Relaxed structures from a DFT study of the reaction GaCl3(g) + H* → GaCl2* + HCl(g) (exchange with a surface group; the molecule's Cl atom bonds to the surface group's H atom, and the rest of the molecule stays on the surface) at a surface N adatom on H-covered InN(0001)-2×2 with N adatoms

They can include metastable forms and reference structures, such as a clean host or a free molecule. Learned potentials proposed many of the starting structures, and made any amorphous part.

A slab (B3Cl3F9GaH15In48N51), relaxed in r2SCAN+rVV10 with the first 45 atoms held:
130
Lattice="12.2549 0 0 -6.1275 10.6131 0 0 0 30" pbc="T T F"
F 3.507 1.156 6
F 9.5 2.459 6
F -0.753 3.46 6
F -2.62 4.693 6
F 3.373 5.997 6
F 5.375 6.998 6
F 3.507 8.231 6
F -2.754 9.535 6
F -0.753 10.536 6
B 4.085 0 6.457
B -2.042 3.538 6.457
B 4.085 7.075 6.457
H 10.213 0 6.987
H 1.021 1.769 6.987
H 7.149 1.769 6.987
H 4.085 3.538 6.987
H 1.021 5.307 6.987
H 7.149 5.307 6.987
H -2.043 7.075 6.987
H -5.106 8.844 6.987
H 1.021 8.844 6.987
N 4.085 0 7.997
N 10.213 0 7.997
N 1.021 1.769 7.997
N 7.149 1.769 7.997
N -2.042 3.538 7.997
N 4.085 3.538 7.997
N 1.021 5.307 7.997
N 7.149 5.307 7.997
N -2.043 7.075 7.997
N 4.085 7.075 7.997
N -5.106 8.844 7.997
N 1.021 8.844 7.997
In 2.042 0 8.685
In 8.17 0 8.685
In -1.021 1.769 8.685
In 5.106 1.769 8.685
In 2.042 3.538 8.685
In 8.17 3.538 8.685
In -1.021 5.307 8.685
In 5.106 5.307 8.685
In -4.085 7.075 8.685
In 2.042 7.075 8.685
In -1.021 8.844 8.685
In 5.106 8.844 8.685
N 8.164 0.007 10.831
N 5.112 1.79 10.834
N 11.222 1.769 10.84
N 8.159 3.528 10.843
N 2.052 3.553 10.836
N -1.006 5.323 10.834
N -4.076 7.074 10.832
N -1.024 8.83 10.843
N 5.104 8.841 10.842
N -4.079 10.603 10.84
N 5.085 5.3 10.86
N 2.047 7.053 10.86
In 4.109 0.014 11.527
In 1.023 1.772 11.498
In -2.043 3.565 11.527
In 7.138 5.304 11.52
In 1.024 8.834 11.519
In 7.143 8.84 11.54
In 4.084 10.606 11.54
In 7.133 1.77 11.576
In 4.085 3.522 11.594
In 1.007 5.299 11.594
In -2.034 7.063 11.576
In 4.089 7.083 11.587
N 1.019 1.766 13.618
N 4.142 0.034 13.683
N 7.128 1.764 13.733
N -2.041 3.603 13.683
N 7.128 5.307 13.651
N -2.036 7.055 13.733
N 1.032 8.827 13.651
N 7.145 8.843 13.688
N 4.085 10.61 13.688
N 4.081 3.494 13.768
N 0.985 5.281 13.768
N 4.105 7.109 13.801
In 2.074 0.018 14.302
In -1.021 1.804 14.303
In 2.011 3.484 14.43
In 8.166 3.557 14.366
In 5.122 5.271 14.395
In 2.004 7.072 14.393
In 8.151 7.057 14.377
In -1.002 8.851 14.366
In 2.036 10.588 14.377
In 5.151 8.921 14.471
In 5.124 1.753 14.57
In -1.044 5.314 14.569
N 2.098 0.03 16.393
N -1.023 1.831 16.394
N 8.126 3.606 16.48
N 8.106 7.032 16.493
N -0.94 8.841 16.48
N 2.036 10.536 16.492
N 1.956 3.39 16.564
N 5.092 5.277 16.569
N 2.025 7.05 16.567
N 5.172 8.957 16.785
N 5.144 1.763 16.851
N -1.048 5.336 16.85
In 4.105 7.11 16.919
In 10.157 0.204 17.305
In 0.936 1.621 17.269
In 7.33 1.767 17.302
In 10.132 3.432 17.319
In 7.142 5.307 17.341
In -2.135 7.232 17.302
In 1.025 8.837 17.342
In -4.902 8.9 17.305
In -2.093 10.491 17.319
In 3.961 3.581 17.357
In 1.116 5.223 17.352
N 9.193 1.795 18.539
N -3.042 8.86 18.539
H 0.401 0.684 18.704
N 2.813 4.895 18.84
H 7.109 5.303 19.092
H 1.049 8.78 19.093
H 3.272 5.704 19.263
H 9.209 1.8 19.557
H -3.045 8.877 19.557
Cl 3.19 1.845 19.759
Cl -0.014 3.67 19.76
Ga 2.191 3.818 20.247
Cl 2.476 4.334 22.293

A slab (B3Cl2F9GaH14In48N51), relaxed in r2SCAN+rVV10 with the first 45 atoms held:
128
Lattice="12.2549 0 0 -6.1275 10.6131 0 0 0 30" pbc="T T F"
F 3.507 1.156 6
F 9.5 2.459 6
F -0.753 3.46 6
F -2.62 4.693 6
F 3.373 5.997 6
F 5.375 6.998 6
F 3.507 8.231 6
F -2.754 9.535 6
F -0.753 10.536 6
B 4.085 0 6.457
B -2.042 3.538 6.457
B 4.085 7.075 6.457
H 10.213 0 6.987
H 1.021 1.769 6.987
H 7.149 1.769 6.987
H 4.085 3.538 6.987
H 1.021 5.307 6.987
H 7.149 5.307 6.987
H -2.043 7.075 6.987
H -5.106 8.844 6.987
H 1.021 8.844 6.987
N 4.085 0 7.997
N 10.213 0 7.997
N 1.021 1.769 7.997
N 7.149 1.769 7.997
N -2.042 3.538 7.997
N 4.085 3.538 7.997
N 1.021 5.307 7.997
N 7.149 5.307 7.997
N -2.043 7.075 7.997
N 4.085 7.075 7.997
N -5.106 8.844 7.997
N 1.021 8.844 7.997
In 2.042 0 8.685
In 8.17 0 8.685
In -1.021 1.769 8.685
In 5.106 1.769 8.685
In 2.042 3.538 8.685
In 8.17 3.538 8.685
In -1.021 5.307 8.685
In 5.106 5.307 8.685
In -4.085 7.075 8.685
In 2.042 7.075 8.685
In -1.021 8.844 8.685
In 5.106 8.844 8.685
N 8.179 0.012 10.834
N 5.11 1.777 10.835
N 11.222 1.761 10.847
N 8.168 3.526 10.845
N 2.05 3.551 10.837
N -1.016 5.313 10.835
N 5.094 5.298 10.848
N -4.079 7.088 10.836
N 2.042 7.059 10.849
N -1.033 8.834 10.845
N 5.11 8.85 10.835
N -4.089 10.6 10.845
In 4.091 0.012 11.542
In 1.021 1.769 11.508
In -2.036 3.552 11.547
In 7.147 5.306 11.509
In 1.02 8.844 11.503
In 7.134 1.77 11.568
In 4.094 3.523 11.576
In 1.004 5.305 11.577
In -2.034 7.06 11.571
In 4.094 7.088 11.551
In 7.132 8.845 11.573
In 4.094 10.599 11.571
N 1.023 1.775 13.634
N 7.147 5.311 13.634
N 1.022 8.849 13.628
N 4.1 0.028 13.707
N 7.121 1.769 13.725
N 4.104 3.505 13.74
N -2.027 3.573 13.718
N 0.985 5.304 13.744
N -2.027 7.043 13.732
N 4.107 7.109 13.727
N 7.114 8.848 13.735
N 4.104 10.583 13.733
In 2.033 7.099 14.348
In 2.036 0.024 14.358
In -1.002 1.775 14.355
In 2.035 3.517 14.373
In 8.159 3.559 14.359
In 5.127 5.307 14.363
In 8.159 7.06 14.365
In -1.002 8.848 14.352
In 2.034 10.596 14.362
In 5.114 1.753 14.552
In -1.03 5.305 14.564
In 5.109 8.85 14.565
N 2.014 0.061 16.476
N -0.971 1.776 16.471
N 2.018 3.49 16.498
N 8.136 3.595 16.477
N 5.16 5.306 16.49
N 8.141 7.035 16.478
N 2.013 7.133 16.47
N -0.967 8.848 16.467
N 2.016 10.566 16.476
N 5.119 1.751 16.833
N -1.028 5.31 16.897
N 5.11 8.854 16.898
In 10.127 0.151 17.303
In 1.01 1.769 17.313
In 7.307 1.772 17.301
In 10.124 3.399 17.305
In 4.026 3.645 17.281
In 1.174 5.318 17.267
In 7.153 5.317 17.314
In 4.004 6.951 17.267
In -2.125 7.229 17.303
In -4.935 8.854 17.306
In 1.014 8.854 17.306
In -2.119 10.482 17.3
N 9.185 1.775 18.548
N -3.058 8.858 18.548
N 3.043 5.349 18.561
H 0.982 1.813 19.069
H 7.12 5.361 19.07
H 1.015 8.839 19.06
H 9.175 1.775 19.567
H -3.054 8.865 19.567
Cl 4.465 2.882 20.147
Ga 3.35 4.805 20.235
Cl 2.97 5.43 22.216

A slab (B3Cl3F9GaH15In48N51), relaxed in r2SCAN+rVV10 with the first 45 atoms held:
130
Lattice="12.2549 0 0 -6.1275 10.6131 0 0 0 30" pbc="T T F"
F 3.507 1.156 6
F 9.5 2.459 6
F -0.753 3.46 6
F -2.62 4.693 6
F 3.373 5.997 6
F 5.375 6.998 6
F 3.507 8.231 6
F -2.754 9.535 6
F -0.753 10.536 6
B 4.085 0 6.457
B -2.042 3.538 6.457
B 4.085 7.075 6.457
H 10.213 0 6.987
H 1.021 1.769 6.987
H 7.149 1.769 6.987
H 4.085 3.538 6.987
H 1.021 5.307 6.987
H 7.149 5.307 6.987
H -2.043 7.075 6.987
H -5.106 8.844 6.987
H 1.021 8.844 6.987
N 4.085 0 7.997
N 10.213 0 7.997
N 1.021 1.769 7.997
N 7.149 1.769 7.997
N -2.042 3.538 7.997
N 4.085 3.538 7.997
N 1.021 5.307 7.997
N 7.149 5.307 7.997
N -2.043 7.075 7.997
N 4.085 7.075 7.997
N -5.106 8.844 7.997
N 1.021 8.844 7.997
In 2.042 0 8.685
In 8.17 0 8.685
In -1.021 1.769 8.685
In 5.106 1.769 8.685
In 2.042 3.538 8.685
In 8.17 3.538 8.685
In -1.021 5.307 8.685
In 5.106 5.307 8.685
In -4.085 7.075 8.685
In 2.042 7.075 8.685
In -1.021 8.844 8.685
In 5.106 8.844 8.685
N 8.175 0.003 10.832
N 5.105 1.785 10.836
N 11.233 1.764 10.842
N 8.159 3.53 10.842
N 2.054 3.56 10.841
N -1.006 5.313 10.839
N -4.086 7.08 10.831
N -1.022 8.833 10.842
N 5.103 8.842 10.84
N -4.088 10.61 10.842
N 5.084 5.299 10.852
N 2.047 7.051 10.855
In 4.096 0.009 11.528
In 1.029 1.782 11.516
In -2.042 3.549 11.526
In 7.131 5.304 11.517
In 1.03 8.83 11.515
In 7.136 8.85 11.549
In 7.133 1.765 11.556
In 4.091 3.528 11.598
In 1.011 5.305 11.604
In -2.04 7.062 11.55
In 4.091 7.081 11.581
In 4.095 10.606 11.553
N 1.041 1.802 13.645
N 7.116 5.307 13.646
N 1.039 8.82 13.646
N 4.113 0.012 13.687
N 7.127 1.751 13.707
N -2.05 3.562 13.687
N -2.052 7.053 13.701
N 7.133 8.862 13.7
N 4.107 10.612 13.705
N 4.106 3.502 13.77
N 0.984 5.304 13.787
N 4.108 7.106 13.776
In 2.052 0.032 14.337
In -0.994 1.794 14.345
In 8.143 3.549 14.345
In 8.139 7.062 14.349
In -0.999 8.831 14.339
In 2.049 3.523 14.443
In 5.119 5.295 14.439
In 2.037 7.09 14.423
In 2.043 10.586 14.353
In 5.126 1.728 14.53
In -1.081 5.304 14.506
In 5.134 8.895 14.503
N 2.053 0.088 16.449
N -0.945 1.823 16.458
N 8.087 3.576 16.457
N 8.088 7.038 16.457
N -0.944 8.787 16.451
N 2.05 10.523 16.463
N 2.056 3.541 16.594
N 5.104 5.297 16.597
N 2.047 7.071 16.599
N 5.165 1.663 16.782
N -1.142 5.306 16.779
N 5.167 8.953 16.781
In 0.99 5.294 17.175
In 4.115 7.099 17.158
In 10.157 0.183 17.276
In 7.319 1.73 17.281
In 1.03 1.771 17.339
In 10.083 3.403 17.279
In -2.17 7.211 17.274
In 1.018 8.848 17.348
In -4.92 8.888 17.271
In -2.09 10.438 17.267
In 4.107 3.51 17.352
In 7.147 5.305 17.355
N 9.189 1.771 18.522
N -3.057 8.85 18.517
H 0.958 1.599 19.076
H 7.393 5.343 19.08
H 0.934 8.99 19.083
N 4.15 3.668 19.433
H 9.19 1.773 19.54
H -3.057 8.847 19.535
Cl 1.043 5.327 19.715
Cl 4.114 7.035 19.72
H 4.006 2.776 19.901
Ga 3.304 4.961 20.377
Cl 3.155 5.054 22.5

A slab (B3Cl3F9GaH15In48N51), relaxed in r2SCAN+rVV10 with the first 45 atoms held:
130
Lattice="12.2549 0 0 -6.1275 10.6131 0 0 0 30" pbc="T T F"
F 3.507 1.156 6
F 9.5 2.459 6
F -0.753 3.46 6
F -2.62 4.693 6
F 3.373 5.997 6
F 5.375 6.998 6
F 3.507 8.231 6
F -2.754 9.535 6
F -0.753 10.536 6
B 4.085 0 6.457
B -2.042 3.538 6.457
B 4.085 7.075 6.457
H 10.213 0 6.987
H 1.021 1.769 6.987
H 7.149 1.769 6.987
H 4.085 3.538 6.987
H 1.021 5.307 6.987
H 7.149 5.307 6.987
H -2.043 7.075 6.987
H -5.106 8.844 6.987
H 1.021 8.844 6.987
N 4.085 0 7.997
N 10.213 0 7.997
N 1.021 1.769 7.997
N 7.149 1.769 7.997
N -2.042 3.538 7.997
N 4.085 3.538 7.997
N 1.021 5.307 7.997
N 7.149 5.307 7.997
N -2.043 7.075 7.997
N 4.085 7.075 7.997
N -5.106 8.844 7.997
N 1.021 8.844 7.997
In 2.042 0 8.685
In 8.17 0 8.685
In -1.021 1.769 8.685
In 5.106 1.769 8.685
In 2.042 3.538 8.685
In 8.17 3.538 8.685
In -1.021 5.307 8.685
In 5.106 5.307 8.685
In -4.085 7.075 8.685
In 2.042 7.075 8.685
In -1.021 8.844 8.685
In 5.106 8.844 8.685
N 8.167 0.004 10.835
N 5.107 1.782 10.834
N 11.222 1.768 10.837
N 8.159 3.531 10.847
N 2.053 3.559 10.842
N -1.012 5.317 10.833
N -4.078 7.075 10.834
N 2.05 7.06 10.848
N -1.024 8.83 10.848
N 5.107 8.84 10.842
N -4.08 10.598 10.84
N 5.088 5.308 10.852
In 4.102 0.01 11.537
In 1.022 1.768 11.487
In -2.041 3.558 11.535
In 7.134 5.306 11.526
In 1.027 8.828 11.526
In 4.091 10.604 11.543
In 7.13 1.769 11.566
In 4.1 3.53 11.582
In 1.005 5.319 11.581
In -2.036 7.059 11.573
In 4.085 7.084 11.588
In 7.141 8.84 11.552
N 1.022 1.764 13.607
N 4.124 0.023 13.705
N 7.114 1.762 13.722
N -2.04 3.58 13.699
N 0.98 5.325 13.746
N 7.116 5.309 13.66
N -2.035 7.04 13.73
N 1.037 8.814 13.658
N 7.144 8.842 13.705
N 4.1 10.606 13.691
N 4.115 3.511 13.75
N 4.093 7.112 13.787
In 2.054 0.022 14.328
In -1.005 1.789 14.323
In 2.025 3.521 14.323
In 2.038 10.59 14.343
In 8.152 3.553 14.354
In 5.111 5.305 14.433
In 8.156 7.05 14.374
In -0.998 8.833 14.36
In 2.021 7.08 14.461
In 5.139 8.898 14.493
In 5.113 1.753 14.557
In -1.039 5.3 14.564
N 2.059 0.05 16.441
N -0.974 1.802 16.435
N 1.998 3.484 16.414
N 2.036 10.545 16.446
N 8.102 3.58 16.468
N 8.124 7.006 16.491
N -0.947 8.804 16.473
N 5.085 5.32 16.607
N 2.03 7.068 16.644
N 5.183 8.963 16.765
N 5.119 1.742 16.876
N -1.055 5.289 16.85
In 1.016 1.752 17.235
In 4.105 7.138 17.151
In 10.14 0.177 17.267
In 7.318 1.741 17.294
In 10.105 3.406 17.288
In 3.969 3.599 17.288
In -2.121 7.195 17.317
In -4.904 8.861 17.276
In -2.094 10.447 17.299
In 1.115 5.227 17.364
In 7.141 5.292 17.353
In 1.017 8.867 17.365
N 9.197 1.773 18.526
N -3.05 8.843 18.537
N 2.706 4.45 18.915
H 1.04 1.774 18.998
H 0.939 9.31 19.05
H 7.191 5.255 19.1
H 2.227 3.616 19.271
H 9.202 1.763 19.545
H -3.054 8.844 19.556
Cl 3.982 7.416 19.729
Cl 0.476 6.36 19.952
Ga 2.615 5.672 20.315
Cl 2.963 5.281 22.377
